First-principles data

Calculations on InNa<sub>5</sub>O<sub>4</sub>(010) surface (Pmmn) (11.4 Å film) with HSE06 yield an ionization potential of 4.43 eV. With HISS, we obtain for F<sub>6</sub>PdSr(11-20) surface (R-3m) (14.5 Å film) an ionization potential of 11.29 eV.